compound & symmetry & system & theory & result \\
\hline
NaMgSb & P4/nmm & +2% uniaxial strain along [110] & DFT-LDA & hole effective mass (harmonic mean over directions) 0.388 m_0; strain energy per atom 0.924 meV/atom; uniaxial stress (+ tensile, − compressive) 0.658 GPa \\
Cd$_{5}$ZnS$_{2}$Te$_{4}$ & Cm & +1.5% (001) biaxial strain & GGA-PBEsol & hole effective mass (harmonic mean over directions) 0.169 m_0; strain energy per atom 3.003 meV/atom; average in-plane stress (σ$_{xx}$ + σ$_{yy}$)/2 (tensile > 0) 1.190 GPa \\